Compound; System; Theory; Remark; Adsorption energy (negative if bound) [eV]
RuO4 adsorption on the bare alpha-quartz SiO2(0001) slab capped by siloxane bridges; coverage 0.70 × 10¹⁴ cm⁻², molecular state; HSE06-D3//r²SCAN+rVV10; not checked against measurements; -0.41